DFT results

Formula  Symmetry  System  Theory  Volume [Å³/atom]
WCoGe  P-62m  -3% biaxial strain in the (10-10) plane  PET-OMat-S (machine-learned potential)  13.1
A15 Cr3Ge  -  uniaxial strain ε = -1% along [110]  PET-OMAD-S (machine-learned potential)  11.5